Simulation summary

Zr5Sb3As [P63/mcm, no. 193]
functional: r²SCAN
average Bader volume per Zr atom: 16.2 Å³
average Bader volume per Sb atom: 29.6 Å³
average Bader volume per As atom: 21.9 Å³

ScVO4 [C2/m]
functional: r²SCAN
average Bader volume per Sc atom: 8.6 Å³
average Bader volume per V atom: 6.8 Å³
average Bader volume per O atom: 14.9 Å³

Sc4NiRu2Sn [R-3m]
functional: r²SCAN
average Bader volume per Sc atom: 10.7 Å³
average Bader volume per Ni atom: 19.5 Å³
average Bader volume per Ru atom: 25.9 Å³
average Bader volume per Sn atom: 26.2 Å³

Li12Na3RbSi4O16 [I4/m, no. 87]
functional: r²SCAN
average Bader volume per Rb atom: 22.6 Å³
average Bader volume per Na atom: 8.2 Å³
average Bader volume per Li atom: 3.0 Å³
average Bader volume per Si atom: 2.8 Å³
average Bader volume per O atom: 17.2 Å³

SrIrPdGa2 [I-4m2]
functional: r²SCAN
average Bader volume per Sr atom: 18.2 Å³
average Bader volume per Ir atom: 24.3 Å³
average Bader volume per Pd atom: 20.4 Å³
average Bader volume per Ga atom: 17.2 Å³

ordered Mg0.25Zn1.75Ga3 [R-3, no. 148]
functional: r²SCAN
average Bader volume per Mg atom: 6.2 Å³
average Bader volume per Zn atom: 15.7 Å³
average Bader volume per Ga atom: 19.4 Å³

Sr2Zn5Ge [Cmcm]
functional: r²SCAN
average Bader volume per Sr atom: 19.0 Å³
average Bader volume per Zn atom: 20.0 Å³
average Bader volume per Ge atom: 31.4 Å³

ZnGdRbS3 [Cmcm, no. 63]
functional: r2SCAN+rVV10
average Bader volume per Rb atom: 27.6 Å³
average Bader volume per Gd atom: 16.3 Å³
average Bader volume per Zn atom: 13.0 Å³
average Bader volume per S atom: 32.3 Å³

Mn3Si2Te6 [P-31c]
functional: r2SCAN+rVV10
average Bader volume per Mn atom: 13.9 Å³
average Bader volume per Si atom: 16.7 Å³
average Bader volume per Te atom: 38.1 Å³

Y4AuBiSe2 [P2/m]
functional: r2SCAN+rVV10
average Bader volume per Y atom: 16.4 Å³
average Bader volume per Au atom: 36.9 Å³
average Bader volume per Bi atom: 41.1 Å³
average Bader volume per Se atom: 32.7 Å³

Hf3ScSi4 [Pm, no. 6]
functional: r²SCAN
average Bader volume per Sc atom: 10.9 Å³
average Bader volume per Hf atom: 15.0 Å³
average Bader volume per Si atom: 20.3 Å³

FeCsF4 [P4/nmm, no. 129]
functional: r2SCAN+U
average Bader volume per Cs atom: 32.8 Å³
average Bader volume per Fe atom: 7.2 Å³
average Bader volume per F atom: 14.9 Å³

Ag2Ba2Br [R-3m, no. 166]
functional: r2SCAN+rVV10
average Bader volume per Ba atom: 31.4 Å³
average Bader volume per Ag atom: 30.7 Å³
average Bader volume per Br atom: 44.1 Å³

Ga3Ni4Hf [P4/mmm, no. 123]
functional: r²SCAN
average Bader volume per Hf atom: 12.5 Å³
average Bader volume per Ni atom: 13.0 Å³
average Bader volume per Ga atom: 12.8 Å³

CaScAuZn [P4mm]
functional: r²SCAN
average Bader volume per Ca atom: 14.6 Å³
average Bader volume per Sc atom: 11.7 Å³
average Bader volume per Au atom: 31.4 Å³
average Bader volume per Zn atom: 27.4 Å³

RhMnTi2 [P4/mmm, no. 123]
functional: r²SCAN
average Bader volume per Ti atom: 9.6 Å³
average Bader volume per Mn atom: 16.0 Å³
average Bader volume per Rh atom: 19.8 Å³

VSn3Sr4O12 [Fmmm, no. 69]
functional: r2SCAN+U
average Bader volume per Sr atom: 16.4 Å³
average Bader volume per Sn atom: 9.1 Å³
average Bader volume per V atom: 6.8 Å³
average Bader volume per O atom: 13.2 Å³

OsSmSi3 [I4mm, no. 107]
functional: r²SCAN
average Bader volume per Sm atom: 17.6 Å³
average Bader volume per Os atom: 25.2 Å³
average Bader volume per Si atom: 15.0 Å³

W3VCs2O12 [R-3m, no. 166]
functional: r2SCAN+U
average Bader volume per Cs atom: 35.3 Å³
average Bader volume per V atom: 6.7 Å³
average Bader volume per W atom: 8.5 Å³
average Bader volume per O atom: 13.8 Å³

SrRh2Zn2B [P4/mmm]
functional: r²SCAN
average Bader volume per Sr atom: 18.1 Å³
average Bader volume per Rh atom: 18.6 Å³
average Bader volume per Zn atom: 17.3 Å³
average Bader volume per B atom: 9.3 Å³

GaRuCoSi [F-43m, no. 216]
functional: r²SCAN
average Bader volume per Co atom: 11.1 Å³
average Bader volume per Ru atom: 16.0 Å³
average Bader volume per Ga atom: 10.1 Å³
average Bader volume per Si atom: 10.9 Å³

VAgAsO6 [C2/c, no. 15]
functional: r²SCAN
average Bader volume per Ag atom: 15.3 Å³
average Bader volume per V atom: 6.2 Å³
average Bader volume per As atom: 5.8 Å³
average Bader volume per O atom: 12.2 Å³

ZnAu6Ca [P4/mmm, no. 123]
functional: r²SCAN
average Bader volume per Ca atom: 13.8 Å³
average Bader volume per Au atom: 22.6 Å³
average Bader volume per Zn atom: 11.6 Å³

In3Sr9N2 [P-3m1, no. 164]
functional: r²SCAN
average Bader volume per Sr atom: 23.7 Å³
average Bader volume per In atom: 64.9 Å³
average Bader volume per N atom: 21.2 Å³